PET-MAD-S 1.6 (machine-learned potential) gives the (001) surface of Sr2CuO3 (Immm) (12.7 Å film) an E_surf of 0.6 J/m^2.
PBEsol predicts that LiAsSe2 (C2/m) has a Hill shear modulus of 19.04 GPa, a modulus of elasticity (Hill average) of 47.14 GPa, a νH of 0.238, a polycrystalline P-wave velocity of 3.380 km s⁻¹, a speed of sound (shear waves, polycrystal) of 1.982 km s⁻¹ and a Debye characteristic temperature from elastic data of 238.9 K.
PBE gives Ta substituting for Mo in double perovskite Ba2FeMoO6 (Fm-3m) (1 in 4) a cell parameter a of 8.156 angstrom, an average of the 6 shortest interatomic distances from the doping site of 2.013 angstrom and a relative variation of the volume per atom of 0.601 %.
PET-OMat-S (machine-learned potential) predicts that the tetragonal Pb3Se2Te (110) surface (I4/mmm) (9.3 Å thick) has an E_surf of 0.2 J/m^2.
PBEsol predicts that a (110)-oriented film of LiAg (~11 Å thick, outermost Li replaced by Gd) has a magnetization M of 1.5 μB/atom.
PBEsol gives P substituting for C (next to 6 Ta) in Ta3TiC4 (Pm-3m) (1 in 16) (remark: doubtful) an energy of substitution of 2.4 eV.
PBEsol gives the (100) surface of TaNb3N4 (Imm2) (4.4 Å film) an E_surf of 3.3 J/m^2.
PET-OMat-S (machine-learned potential) gives monoclinic FeTi2S2Se2 (C2/m) (remark: without LO-TO splitting) a maximum zone-center phonon frequency (no LO-TO splitting) of 342 cm^-1.
HSE06 gives the Si-III (110) surface (7.0 Å layer with hydrogen surface passivation) an EA of 3.3 eV.
SevenNet-l3i5+D3(BJ) (machine-learned potential) gives orthorhombic WMoS4 (Pmmn) an enthalpy of formation of -1.0 eV/atom.
PBE gives the hexagonal InN (11-20) surface (8.8 Å thick) an ionisation energy of 5.4 eV.
PBE predicts that the (010) surface of TiPdSi2 (Pmc21) (9.6 Å film) has a mean NN distance of 2.439 angstrom, a distance between the top and bottom atomic planes of the slab of 8.878 angstrom and a shortest nearest-neighbor distance of 2.378 angstrom.
PBEsol predicts that the rhombohedral TaNbC2 (10-10) surface (R-3m) (5.4 Å thick) has a N(E) within ~0.2 eV of EF of 0.387 states/eV per atom.
PBE+D3(BJ) predicts that tungsten-site bismuth (Bi_{W}) (next to 6 S) in hexagonal WSSe (P-6m2) (substitution level 1/8) has a cell parameter a of 3.324 angstrom, a lattice parameter c of 12.25 angstrom, an average of the 6 shortest interatomic distances from the doping site of 2.642 angstrom and a relative variation of the volume per atom of 5.297 %.
LDA predicts that niobium-site zirconium (Zr_{Nb}) in trigonal VTaNbC3 (P3m1) (substitution level 1/4) (remark: doubtful: the cells may differ in a second way, such as a distortion that only some of them made, so their differences needn't come from the stated change) has a N(E) within ~0.4 eV of EF of 0.369 states/eV per atom.
PBEsol predicts that trigonal Hf2TiN3 (P-3m1) has a cell parameter a of 3.129 angstrom and a lattice parameter c of 7.587 angstrom.